Calculated properties

Compound & Symmetry & System & Method & Remark & Result & lab value \\
\hline
Si2C & P2/m & (010) surface, 7.7 Å film & r²SCAN & - & density of states within about 0.2 eV of the Fermi energy 0.265 states/eV per atom & - \\
Ga$_{2}$In$_{6}$Se$_{7}$Te & - & mercury substitutional on indium (Hg$_{In}$) (site 3 of 6) in a sheet, 1/12 substitution & HSE06 & - & calculated maximum gap around the Fermi energy 1.356 eV; calculated ε(lowest unoccupied) − ε(highest occupied) 0.553 eV; total magnetization of the cell 1 Bohr magnetons; largest local magnetic moment (spin contribution) 0.118 Bohr magnetons & - \\
GePdPt(100) surface & I$\bar{4}$m2, no. 119 & thickness t = 4.0 Å & rVV10 & doubtful & density of states within about 0.2 eV of the Fermi energy 0.480 states/eV per atom & - \\
NbWSi3C5 & P3m1 & - & HISS+SOC & - & density of states within about 0.4 eV of the Fermi energy 0.214 states/eV per atom & - \\
Ge$_{3}$PtTe$_{4}$Y$_{8}$ & R$\bar{3}$m, no. 166 & neutral germanium vacancy defect (v$_{Ge}$), relative to the pure elements, supercell of 32 atoms & r²SCAN & - & defect formation enthalpy ΔH$_{f}$ 2.83 eV & - \\
Cl$_{2}$Cs$_{2}$F$_{4}$Se(101) surface & I4/m, no. 87 & thickness t = 11.6 Å & HISS+SOC & doubtful: it includes the strain energy of another functional's geometry & surface energy per unit area 0.08 J/m2 & - \\
Ag$_{2}$S$_{2}$ScSe$_{4}$Sr$_{2}$Y & C2/m, no. 12 & - & PBEsol & - & CBM effective mass 0.75 m_e & - \\
TaPt2 & I4/mmm & (110) surface, 7.2 Å film & AM05 & - & density of states within about 0.2 eV of the Fermi energy 0.557 states/eV per atom & - \\
MoPt4Ni3 & C2/m & Au substituting for Ni (next to 4 Mo and 8 Pt), 1 in 12 & r²SCAN & - & density of states within about 0.4 eV of the Fermi energy 1.000 states/eV per atom; spin polarization ratio near the Fermi energy -26.39 %; largest local magnetic moment (spin contribution) 1.076 Bohr magnetons & - \\
CaClO & C2/m, no. 12 & 2D sheet, N = 2 layers & HISS & - & calculated direct band gap 6.502 eV; directionally averaged hole effective mass (harmonic mean) 1.617 m_e & - \\
Cl$_{6}$MnRh & C2, no. 5 & - & r2SCAN+rVV10 & - & formation energy per atom -1.15 eV/atom & - \\
GeScTe$_{3}$ & P2$_{1}$/m, no. 11 & - & r2SCAN+rVV10 & - & calculated band gap 0.00 eV & - \\
WTi2VC4 & R-3m & - & HSE06 & - & density of states within about 0.4 eV of the Fermi energy 0.293 states/eV per atom & - \\
AuGeHf$_{4}$N$_{2}$ & P$\bar{6}$m2, no. 187 & - & HSE12 & - & density of states within about 0.4 eV of the Fermi energy 0.293 states/eV per atom & - \\
BaGa$_{2}$Ni$_{3}$ & P$\bar{1}$, no. 2 & strontium substitutional on barium (Sr$_{Ba}$), 1/4 substitution & rev-vdW-DF2 & doubtful: it includes the strain energy of another functional's geometry & ΔE$_{sub}$ -0.03 eV & - \\
Ge$_{4}$SnTe$_{5}$ & Cm, no. 8 & - & PET-OMat-S (machine-learned potential) & without LO-TO splitting & highest Γ-point phonon frequency 172 cm^-1 & - \\
Hf$_{3}$Sb & I$\bar{4}$, no. 82 & - & r²SCAN & - & length of lattice vector a 11.20 Å; length of lattice vector c 5.663 Å; crystallographic density D$_{x}$ 12.28 g/cm³; mean nearest-neighbour distance 2.881 Å; min. internuclear distance 2.860 Å & a = 11.19, c = 5.636 Å (Fe3P type, X-ray powder diffraction), density = 12.37 g/cm³ (Fe3P type, X-ray density, X-ray powder diffraction) \\
GeNiPd$_{5}$Si$_{2}$(010) surface & Amm2, no. 38 & thickness t = 11.3 Å & r²SCAN & - & E$_{vac}$ − E$_{F}$ 4.68 eV & - \\
Al$_{3}$RhRu$_{2}$ & P4/mmm, no. 123 & manganese substitutional on rhodium (Mn$_{Rh}$), 1/4 substitution & PBEsol & - & ΔE$_{sub}$ 1.83 eV & - \\
K$_{3}$SeTaTe$_{3}$ & R3m, no. 160 & neutral tellurium on the tantalum site (Te$_{Ta}$), relative to the pure elements, supercell of 32 atoms & HSE06 & - & defect formation enthalpy ΔH$_{f}$ 2.64 eV & - \\
CsZnBr3 & C2/m & - & r²SCAN & - & directionally averaged hole effective mass (harmonic mean) 1.300 m_e & - \\
VTlF2 & - & (11-20) film, about 10 Å thick (on the ordered crystal's own axes) & PBEsol & - & net spin moment 0.75 Bohr magnetons per atom & - \\
monoclinic tantalum tungsten rhenium sulfide (TaWReS₆) & No. 8 & - & LDA & doubtful: it includes the strain energy of another functional's geometry & formation energy per atom -1.03 eV/atom & - \\
MnAsS4 & - & Si substituting for As in a sheet, 1 in 6 & r²SCAN & - & density of states within about 0.4 eV of the Fermi energy 0.166 states/eV per atom; spin polarization ratio near the Fermi energy -1.92 %; total magnetization of the cell 13.89 Bohr magnetons; largest local magnetic moment (spin contribution) 2.839 Bohr magnetons & - \\